Simulation summary

crystal & symmetry & method & remark & maximum zone-center phonon frequency (no LO-TO splitting) [1/cm] \\
\hline
AlGa2Ta & I-4m2, #119 & PET-OMat-S (machine-learned potential) & without LO-TO splitting & 283 \\